Calculated properties

ordered Ga$_{0.5}$Al$_{0.5}$P$_{0.75}$As$_{0.25}$ (space group Pm), ε$_{biax}$ = +3.6% in the (100) plane
functional: DFT (PBEsol)
hole eff. mass (directional harmonic avg.): 0.217 m₀
strain energy: 28.64 meV per atom
average in-plane stress (σ$_{xx}$ + σ$_{yy}$)/2 (tensile > 0): 5.841 GPa

Sc$_{3}$YGaN$_{5}$ (space group Cm)
functional: mBJ
theoretical band gap E$_{g}$: 1.45 eV

WMo$_{2}$VS$_{8}$ (space group P3m1), ε$_{biax}$ = -1.5% in the (0001) plane
functional: PBE+D3(BJ)
lattice strain perpendicular to the (0001) planes: 0.526 %

Pb$_{2}$SnTiO$_{6}$ (space group P4mm)
functional: DFT (PBE)
K$_{0}$: 71 GPa